otherwise H-covered Si(001) with a (2×1) reconstruction, reaction SbH3(g) → SbH2* + H* (dissociative adsorption) at neighbouring atoms of two dimers in one row (bare Si and bare Si), surface supercell of 2.36 nm² / HSE06-D3(BJ)//r2SCAN+rVV10 (remark: not checked against measurements) / product energy referenced to the separated reactants -3.04 eV
a-InGaZnO4 at a low density of 5.53 g/cm³, O atom (bonded to 2 In and 1 Zn at 1.97 to 2.07 Å), quenched sample no. 6, free of defects / r2SCAN meta-GGA (remark: such values missed their lab check; a learned potential made the glass) / electric quadrupole coupling constant C_Q of the O-17 nucleus 4.80 MHz / EFG asymmetry parameter η 0.53
reaction RuCl(CO)4⁺(g) → RuCl(CO)3⁺(g) + CO(g) / ωB97M-V//ωB97X-D3(BJ) (remark: not checked against measurements) / 0 K dissociation energy 1.43 eV
F⁻ coordination to aqueous [CrF(H2O)5]²⁺ forming [CrF2(H2O)4]⁺ and releasing H2O / LC-ωPBE-D3(BJ)/SMD//B3LYP-D4 with no outer waters (remark: the same calculation in ωB97M-V/SMD missed its lab check; the method's mean absolute error on like measurements is 8.8 log units) / log10 of the complex formation constant at 25 °C 20.1